Simulation summary

ML NbOBr2 (structure type: NbOI2), at -2% biaxial strain, relaxed from a polar start by DFT (LDA) (remark: the same calculation in r2SCAN+rVV10 missed its lab check; it has no polar well) → polar displacement of the metals along the metal-oxygen chain axis 0.000 Å